Simulation summary

Formula & Space group & Case & Method & Remark & Result \\
\hline
bare W(110) surface & - & trimethylaluminium adsorbed on a full inhibitor layer of (dimethylamino)trimethylsilane (bound by SiMe3(NMe2) → SiC5H14N* + ½ H2; 2.0 per nm²), 1.48 nm² surface unit cell & optB88-vdW//r²SCAN+rVV10 & not checked against measurements & energy of molecular adsorption, with negative values meaning bound -0.57 eV \\
dried amorphous SiO2 substrate with exposed, strained silicon sites and 1.4 × 10¹⁴ free OH groups per cm² & - & N atom (bonded to 2 C and Si) of intact adsorbed SiMe2(NMe2)2, coverage 0.69 × 10¹⁴ cm⁻² & r²SCAN+rVV10 & one small patch, and a learned potential made the glass; the surface is metastable, as it has a lower form & N–C bond length 1.45 angstrom; N–Si bond length 1.71 angstrom; z − z(top heavy atom of the adsorbate-free surface) 2.4 angstrom \\
Ir grown pseudomorphically on the clean MgO(100) surface & - & - & r²SCAN+rVV10 & - & ε = (a_∥ − a_0)/a_0, with a_0 from the film's own fcc (100) 9.4 %; pseudomorphic biaxial strain against a bcc (100) layer at unchanged atomic volume (positive if stretched) -2.5 % \\
gas-phase ion-pair formation e⁻ + CdMe → Cd⁺ + CH3⁻ + e⁻ & - & - & ωB97M-V//ωB97X-D3(BJ) & not checked against measurements & thermodynamic threshold (T = 0 K) 9.21 eV \\
amorphous In-Ga-Zn oxide (In:Ga:Zn = 2:1:2) & - & O atom (bonded to 3 In; 3.09 Å from the defect) at an O vacancy holding two H (charge +2; as one H on metal and a hydroxyl; the missing O was bonded to 2 In and 2 Zn; nearest metals In at 2.2 Å, In at 2.6 Å, Zn at 2.7 Å, Zn at 3.0 Å and In at 3.8 Å) & r2SCAN & not checked against measurements; a learned potential made the glass; the structure isn't a minimum in HSE06; without the cell's charged background, about 0.2 eV higher per unit of positive charge; with the core hole its sign may differ & O 1s binding energy shift in the initial-state approximation, relative to the O mean in the pristine film -0.67 eV; defect-induced initial-state shift in the O 1s binding energy of the same atom 0.03 eV \\
a-SiN:H with 20 at.% H (Si44N62H26 model) & - & one CO2 molecule, lowest-energy site in one cell, centered 1.85 Å from the nearest atom of the pristine glass, shortest contact O–H 2.11 Å & rev-vdW-DF2 on r²SCAN+rVV10 geometries & not checked against measurements; the glass is a bond-switching model; for the intact gas, which may also react with the glass & solution energy E_sol (gas-phase reference, negative = bound) 0.54 eV \\
anatase titanium dioxide & I4_1/amd, #141 & substitutional nitrogen on the oxygen site (N_O), charge 0, spin 1/2, about C2v symmetry, nucleus: O with 3 Ti at 1.92 to 1.99 Å, 3.12 Å from the atom with the most spin, mean of 2 alike & PBEsol on HSE06 geometries & this charge is never the stable one; the sign means little, as η is near 1 & oxygen-17 quadrupole coupling constant (QCC) -0.80 MHz \\
reaction cyclo[CH(SiI3)CHCHCHCH]* → (Cp)* + SiI3* on Sc/Si-terminated ScSi(010) (axes c < a < b) & - & - & harmonic transition-state theory on r²SCAN+rVV10//rev-vdW-DF2 & the same calculation in rev-vdW-DF2 missed its lab check on barriers; the program warned about an electronic state; it probably has a faster way to split; only an estimate, as no saddle converged; a reactant or product has no intact minimum & base-10 logarithm of the per-site reverse rate constant in s⁻¹ at 300 °C and unit coverages -18.8 \\
HBr on the fully Si–CH3 terminated Si(111) surface & - & molecular adsorbate, areal density 0.87 nm⁻² & ωB97M-V//r²SCAN+rVV10 & not checked against measurements & ΔE_ads (negative means binding) -0.14 eV \\
Ir3Nb & Pm-3m, #221 & - & RPBE + Boltzmann transport with electron-phonon scattering & the same calculation in r2SCAN missed its lab check on Hall coefficients for a constant mean free path & ordinary R_H at 295 K (low-field limit, negative if electron-like) 5.87 ×10⁻¹⁰ m³/C; μ_Hall (T = 295 K, e-ph scattering only) 68 cm² V⁻¹ s⁻¹ \\
dissociation of adsorbed CHCH2CH2C into adsorbed CCH2CH2C and H on Ir(111) & - & - & harmonic transition-state theory on RPBE//rev-vdW-DF2 & the saddle has no imaginary mode on a rigid slab & log₁₀ of the forward rate constant k_f (s⁻¹) at 200 °C 13.0; log₁₀ of the forward rate constant k_f (s⁻¹) at 300 °C 13.1; log₁₀ of the forward rate constant k_f (s⁻¹) at 400 °C 13.1; base-10 logarithm of the per-site reverse rate constant in s⁻¹ at 300 °C and unit coverages 6.7 \\
electron-induced dipolar dissociation of gaseous As(NH2)3 into As(NH2)2⁺ and NH2⁻ & - & - & PBE0-D3(BJ)//ωB97X-D3(BJ) & not checked against measurements & thermodynamic threshold (T = 0 K) 8.75 eV \\
unsupported (010) thin film of β-phase (C2/m) Ga2O3 with a thickness of 5 cation layers & - & Miller indices referred to a 12.2 × 3.0 × 5.8 Å cell, clean surface & PBEsol in Quantum ESPRESSO on r²SCAN+rVV10 geometries & not checked against measurements; it may have no barrier to the lower form; only metastable & surface energy γ (mean of both faces) 1.6 J/m² \\
freestanding (010)-oriented Hf0.5Zr0.5O2 thin film 6 cation layers thick, cut from the ferroelectric orthorhombic Pca2_1 phase & - & c-axis polarization, alternating hafnium and zirconium planes, H2O uptake of 3 per 27 Å² per side & r²SCAN+rVV10 & not checked against measurements & average surface M–O_4c bond length 2.18 angstrom; Bader partial charge averaged over surface oxygen atoms bridging 4 cations -1.34 e; average bond length d_avg between surface OH and its 1 coordinating cation 2.02 angstrom; mean Bader charge q_B of surface OH ligands bound to 1 metal centre -0.66 e; average M–OH bond length for surface OH coordinated to 2 cations 2.15 angstrom; mean Bader charge q_B of surface OH species shared by 2 metal centres -0.68 e \\
non-crystalline InGaZnO4 formed by cooling at 3 kelvin per picosecond & - & In atom (neighbours O at 2.07, 2.10, 2.15, 2.19, 2.32 and 2.39 Å; nearest metal In at 3.20 Å; 3.29 Å from the defect) at interstitial H (charge 0; as H on metal; nearest metals Zn at 1.7 Å, Zn at 1.7 Å, Ga at 2.8 Å, In at 3.1 Å and In at 3.2 Å) & LAK on r²SCAN geometries & a learned potential made the glass; the structure isn't a minimum in HSE06; this form is never the stable one in HSE06 & s-projected atomic spin population (PAW sphere) -0.002 electrons; α minus β p-electron population in the atom's PAW sphere -0.002 electrons; d-projected spin population within the atomic PAW sphere 0.001 electrons \\
free pair of neutral cadmium and xenon atoms & - & zero of energy at infinitely separated atoms, lowest electronic state obtained & scalar-relativistic LDA & not checked against measurements & V(r = 1.4 Å) 55.76 eV; V(r = 1.5 Å) 38.36 eV; V(r = 1.6 Å) 26.67 eV; V(r = 1.8 Å) 13.19 eV; V(r = 2 Å) 6.684 eV; V(r = 2.2 Å) 3.450 eV \\